Crystal & Symmetry & System & Theory & Remark & Result & lab value \\
\hline
gas-phase dissociative electron attachment e⁻ + SeEtCl → SeCl + C2H5⁻ & - & - & r2SCAN-D4//ωB97X-D3(BJ) & not checked against measurements & 0 K thermochemical threshold energy 2.82 eV & - \\
a-In-Zn-O (cation ratio In:Zn = 1:5) & - & O atom (bonded to 1 In and 3 Zn; 2.62 Å from the defect) at an O vacancy (charge 0; the missing O was bonded to 1 In and 3 Zn; nearest metals Zn at 1.6 Å, Zn at 1.7 Å, In at 2.2 Å, Zn at 2.6 Å and Zn at 3.1 Å) & DFT-r2SCAN & not checked against measurements; a learned potential made the glass; with the core hole its sign may differ & O 1s binding energy shift in the initial-state approximation, relative to the O mean in the pristine film 0.17 eV; initial-state O 1s core-level binding energy shift relative to the same atom in the defect-free structure 0.10 eV & - \\
AlH2I adsorbed on Al/Rh-terminated RhAl(110) & - & - & RPBE//rev-vdW-DF2 & the same calculation in rev-vdW-DF2 missed its lab check; a bond is so stretched that an adsorbate may be little more than its pieces; some starts fell apart, so it may be short-lived & adsorbate binding energy (negative = attractive) -2.61 eV; E$_{f}$ [reference phases: Al(s), HI(g), H$_{2}$(g)] -2.73 eV & - \\
AlF adsorbed on Al-terminated γ-TiAl(110) & - & - & RPBE//rev-vdW-DF2 & the same calculation in rev-vdW-DF2 missed its lab check on binding energies & harmonic free energy of adsorption at 10 Pa and 200 °C -0.74 eV; harmonic free energy of adsorption at 10 Pa and 300 °C -0.51 eV; harmonic free energy of adsorption at 10 Pa and 400 °C -0.29 eV & - \\
Cu(111): NHNH* → 2 NH* & - & - & harmonic transition-state theory on rev-vdW-DF2 & this method missed its lab check on barriers & log10 of the forward rate constant in s⁻¹ at 200 °C 5.6; log10 of the forward rate constant in s⁻¹ at 300 °C 6.8; log10 of the forward rate constant in s⁻¹ at 400 °C 7.7; 300 °C reverse rate constant per site at unit coverages, log10(k/s⁻¹) -1.0; log10 of the reactive sticking coefficient at 300 °C -1.9 & - \\
zinc-blende CdS & F-43m & point defect As$_{\mathrm{S}}$ & DFT-HSE06 & not checked against measurements & (3+/+) charge transition level above the VBM 0.42 eV; (3+/+) charge transition level below the CBM 1.69 eV; (+/0) charge transition level above the VBM 0.59 eV; donor ionization energy (+/0) 1.52 eV; acceptor ionization energy (0/-) 1.01 eV; (0/-) charge transition level below the CBM 1.10 eV & CdS (P63mc): defect level above the valence band 1000 meV, or 1 eV (for As, acceptor, anion site), defect level above the valence band 750 meV (for As, acceptor) \\
benzotriazole adsorbed on amorphous SiO2 with 2.1 OSiMe3 and 2.1 OH per nm² & - & undissociated, 0.69 molecules/nm² & RPBE-D3//r2SCAN+rVV10 & not checked against measurements; distant slab atoms move, so it may depend on the cell's size; one small patch, and a learned potential made the glass; the surface is metastable, as it has a lower form & electronic adsorption energy ΔE$_{ads}$, exothermic negative -0.79 eV & - \\
amorphous InGaZnO_x (In/Ga/Zn molar ratio 2/3/1) & - & Ga atom (neighbours O at 1.81, 1.81 and 1.84 Å; nearest metal In at 3.01 Å; 1.91 Å from the defect) with the most spin in its sphere at an O vacancy (charge +1; the missing O was bonded to 2 In and 2 Ga; nearest metals Ga at 1.9 Å, In at 2.0 Å, In at 2.6 Å, Ga at 2.7 Å and Zn at 3.0 Å) & LAK on r2SCAN geometries & not checked against measurements; a learned potential made the glass; the isotropic part lacks core polarization; this form is never the stable one in HSE06 & isotropic hyperfine coupling a$_{iso}$ of gallium-69 1175 MHz; principal ⁶⁹Ga hyperfine coupling constant of smallest magnitude 1110 MHz; gallium-69 principal hyperfine parameter A of intermediate magnitude 1113 MHz; ⁶⁹Ga hyperfine tensor eigenvalue of greatest magnitude 1300 MHz & - \\
gaseous AlMe(NMe2)2 & - & name: bis(dimethylamido)(methyl)aluminium & r2SCAN-D4//ωB97X-D3(BJ) & not checked against measurements & IP_ad 7.20 eV & - \\
clean (100) surface of TiN & - & reaction pyrrole → C4H4N* + H* (by C-H scission, with the H going to the surface's N), 1.16 nm² of surface per supercell & r2SCAN+rVV10 & its electronic state is in doubt & Bader atomic charge of the Ti atom taking part in the reaction, at the transition state 1.89 e; Bader atomic charge of the N atom taking part in the reaction, at the transition state -1.74 e; Bader atomic charge of the C atom taking part in the reaction, at the transition state 0.00 e; Bader atomic charge of the H atom taking part in the reaction, at the transition state 0.35 e & - \\
a single Cu adatom on one layer of pseudomorphic W on Ta(110) & - & - & r2SCAN+rVV10 & this method missed its lab check on metal adatoms; the added element's arrangement is assumed & energy change on adsorbing an isolated atom on the surface (negative if bound) -3.862 eV & - \\
N$_{2}$H$_{4}$ adsorbate on the mixed molybdenum/nitrogen termination of beta-Mo$_{2}$N(001) & - & - & RPBE//rev-vdW-DF2 & the same calculation in rev-vdW-DF2 missed its lab check & adsorbate binding energy (negative = attractive) -0.84 eV; ΔE$_{f}$ [NH$_{3}$(g)/H$_{2}$(g) reference] 1.18 eV & - \\
transition state of the gas-phase abstraction Pt(MeCp)(CH3)3 + OH → Pt(cyclo[C(CH2)CHCHCHCH])(CH3)3 + H2O & - & doublet pathway & ωB97X-D3(BJ) & - & breaking C–H bond length 1.20 angstrom; MBO of the breaking C–H bond 0.73; length of the forming O–H bond 1.37 angstrom; MBO of the forming O–H bond 0.33 & - \\
a-In-Ga-O (cation ratio In:Ga = 1:2) & - & In atom (neighbours O at 2.07, 2.11, 2.13 and 2.24 Å; nearest metal Ga at 2.81 Å; 2.77 Å from the defect) with the most spin in its sphere at an O vacancy holding one H (charge 0; as H on metal; the missing O was bonded to 3 In and 1 Ga; nearest metals Ga at 1.8 Å, In at 2.2 Å, In at 2.4 Å, In at 2.8 Å and Ga at 3.0 Å) & DFT-r2SCAN & a learned potential made the glass; this form is never the stable one in HSE06 & atomic s spin population ρ$_{s}$ in the PAW sphere 0.082 electrons; p contribution to the atom's net spin in its projector augmented-wave (PAW) sphere 0.059 electrons; d component of the site-projected spin magnetisation (PAW sphere) 0.014 electrons & - \\
aqueous cleavage of the Si-O bond of Si(OSiH3)2(SiH3)-OSiH3 (a cluster model of silicon's native oxide) by HF with H3O⁺ & - & 3 extra explicit H2O, [preassociated etchant] = 1 M, associative mechanism & r2SCAN-D4/SMD//B3LYP-D4 & this method missed its lab check & overall free-energy barrier ΔG‡ (25 °C, largest climb from the reactants or any earlier minimum) 63.4 kJ mol⁻¹; log₁₀(k$_{TST}$/s⁻¹) per bond (25 °C, [preassociated etchant] = 1 M) 1.7 & - \\
gaseous RuOF & - & name: fluorooxoruthenium & ωB97M-V//ωB97X-D3(BJ) & not checked against measurements; a ground state's spin is unsure & VIE 9.25 eV; IP_ad 9.12 eV; vertical electron affinity EA_v 1.82 eV; AEA 1.93 eV; vertical detachment energy of the anion 2.80 eV & - \\
bare CoSi2(111), ending in a Si-Co-Si trilayer & - & surface Co atom (bonded to 7 Si, and to Si of the adsorbate; 0.4 Å below the adsorbate-free surface's top heavy atom) beside intact adsorbed SiH2(NEt2)2, coverage 0.91 per nm² & PBEsol ΔSCF on r2SCAN+rVV10 geometries & its lab check passed, but had no case like this; partly dissociated, with a bond stretched by over 18%; at best metastable, as a reacted form is lower & Co 2p3/2 chemical shift referenced to the substrate's own Co 2p3/2 line 0.07 eV & - \\
4H-SiC & P63mc & B on C's site next to interstitial F, 4H polytype, charge +1, spin 1/2, on the quasi-cubic site of C, about Cs symmetry, nucleus: C with 4 Si at 1.89 to 1.90 Å, 3.05 Å from the atom with the most spin, mean of 2 alike & r2SCAN on HSE06 geometries & - & atomic spin population (Voronoi partitioning) 0.051 electrons & - \\
amorphous MoO3 with 4.1 OH per nm² (a model of molybdenum's native oxide) & - & MoO2Cl2 adsorbed, 1.46 nm² cell & r2SCAN+rVV10 & one patch of a glass that a learned potential made & shortest adsorbate–surface Mo–O distance (Mo of the adsorbate, O of the surface) 2.22 angstrom; shortest adsorbate–surface O–H distance (O of the adsorbate, H of the surface) 1.77 angstrom; maximum Mo-O bond elongation upon adsorption 4 %; adsorbate net charge from Bader analysis -0.01 e & - \\
CCHC(CC)CHCHCC on Ru(0001) with 7.9 preadsorbed O atoms per nm² & - & slab area 1.02 × 10⁻¹⁴ cm² per cell & RPBE//rev-vdW-DF2 & the same calculation in rev-vdW-DF2 missed its lab check on clean surfaces & ΔE$_{f}$ [CH$_{4}$(g)/H$_{2}$(g) reference] 16.15 eV; coverage-induced change in adsorption energy from the clean surface (positive if weaker) 3.06 eV & - \\
Ni(111) with adsorbed CCHNC & - & - & rev-vdW-DF2 & this method missed its lab check & formation energy relative to CH$_{4}$(g), NH$_{3}$(g) and H$_{2}$(g) 4.68 eV & - \\
dimerized Si(100)-(2×1) slab with one Si–NH$_{2}$ and one Si–H bond per dimer (all Si–NH$_{2}$ on the same side of the row) & - & band of the Si-N stretch of NH bonded to Hf and Si (one mode per cell) at the reacting site after the step N-H* + HfCl4 → N-HfCl3* + HCl, computational cell 1.2 nm² in area & DFT-PBEsol & the product may have lower forms & ⟨d⟩ of the stretching bonds 1.742 angstrom & - \\
Ni$_{3}$Si & Pm-3m & substitutional Ni on the Si sublattice paired with a single Si vacancy & RPBE + transition-state theory with r2SCAN vibrations & the same calculation in r2SCAN missed its lab check on diffusion in compounds; uses lower magnetic states in which it wasn't relaxed & log₁₀ of the defect's own diffusivity (cm²/s, not multiplied by defect concentration) at 300 °C -15.9 & - \\
the gas-phase dissociation SnCl3(NCO)⁺ → SnCl2(NCO)⁺ + Cl & - & - & ωB97M-V//ωB97X-D3(BJ) & not checked against measurements & D(0 K) 1.40 eV & - \\
subsurface F_i in Rh(111) & - & 1.8 × 10¹⁴ F atoms/cm², most stable position in the 2.15–4.3 Å depth range & rev-vdW-DF2 & metastable, as a structure with a displaced host atom lies lower & lowest of the three F normal-mode frequencies in a rigid host 398 cm^-1; F vib. freq. (fixed host, 2nd highest of 3 modes) 398 cm^-1; frequency ν of the stiffest of the three localized F modes with the host held fixed 486 cm^-1 & - \\
gas-phase reaction SnCl2(NMe2)2 → SnCl2(NMe2) + NMe2 & - & - & a collision-limit estimate on ωB97M-V//PBE0-D3(BJ) & not checked against measurements & upper limit of log10 k∞ (k∞ in s⁻¹) at 200 °C -2.9; upper limit of log10 k∞ (k∞ in s⁻¹) at 300 °C 1.2; upper limit of log10 k∞ (k∞ in s⁻¹) at 400 °C 4.1 & - \\
PtCl2(CO)2 adsorbed on Si-terminated PtSi(011) (axes b < a < c) & - & - & rev-vdW-DF2 & this method missed its lab check; a pose with a barely broken bond is lower; some starts fell apart, so it may be short-lived & adsorbate binding energy (negative = attractive) -1.77 eV; formation energy w.r.t. Pt(s) + CH$_{4}$(g) + H$_{2}$O(g) + HCl(g) + H$_{2}$(g) 2.60 eV & - \\
amorphous InGaZnO_x (In/Ga/Zn molar ratio 4/1/1) & - & O atom (bonded to 2 In, 1 Ga and 1 Zn; 2.70 Å from the defect) at interstitial H (charge +1; as a hydroxyl; nearest metals Zn at 2.4 Å, In at 2.5 Å, In at 2.6 Å, In at 2.7 Å and In at 2.7 Å) & DFT-r2SCAN & not checked against measurements; a learned potential made the glass; without the cell's charged background, about 0.2 eV higher per unit of positive charge; with the core hole its sign may differ & O 1s binding energy shift in the initial-state approximation, relative to the O mean in the pristine film 0.07 eV; initial-state O 1s core-level binding energy shift relative to the same atom in the defect-free structure 0.00 eV & - \\
Ta2N & P-31m & Cl trapped at a vacancy of N, the lowest of the inequivalent N sites, Cl next to 6 Ta, including the vacancy's formation, Cl taken from Cl2 gas, removed N referred to the pure element & PBEsol on rescaled r2SCAN geometries & not checked against measurements & solution energy without ZPE correction 5.98 eV; zero-point-corrected dissolution energy (zero-point term from r²SCAN) 6.03 eV & - \\
C & Fd-3m & Ag on C's site, neutral, 3 unpaired electrons, 1e20 defects/cm³, 300 K, relaxation-time approximation & HSE06 (partly with r2SCAN force constants) + T-matrix and Boltzmann transport & the same calculation in r2SCAN missed its lab check; leaves out scattering by the defect's spin or reorientation; from a small supercell, whose images affect the defect strongly & frequency below which phonons carry 50% of the heat 12 THz; phonon mean-free-path threshold below which 50% of heat conduction occurs 190 nm & - \\
a-In-Ga-O (cation ratio In:Ga = 1:5) & - & In atom (neighbours O at 2.08, 2.09, 2.13, 2.18 and 2.20 Å; nearest metal Ga at 2.88 Å; 2.38 Å from the defect) at an O vacancy (charge +2; the missing O was bonded to 1 In and 2 Ga; nearest metals Ga at 2.0 Å, In at 2.4 Å, Ga at 2.5 Å, Ga at 3.4 Å and Ga at 3.7 Å) & LAK on r2SCAN geometries & such values missed their lab check, which had only other elements; a learned potential made the glass; the structure isn't a minimum in HSE06; includes a lasting rearrangement of the glass & C_Q(¹¹⁵In) 355 MHz; electric-field-gradient (EFG) asymmetry η 0.51 & - \\
ordered Hf$_{0.5}$Zr$_{0.5}$O$_{2}$ & Pc & point defect S$_{\mathrm{O}}$, ordered alloy, lowest-energy configuration for each charge state & DFT-r2SCAN & not checked against measurements & trace of the relaxation volume tensor for q = -1, E$_{F}$ at the VBM 11.6 Å³; defect relaxation volume in charge state -1 at E$_{F}$ = E$_{CBM}$ 9.6 Å³ & - \\